DFT results

Sr$_2$LaSbO$_6$ [P2$_1$/c, No. 14]
functional: HSE06
calculated E$_g$: 5.52 eV

PrPdCd$_4$ [Cmmm, No. 65]
functional: r2SCAN
remark: 4f levels left out
calculated E$_g$: 0.00 eV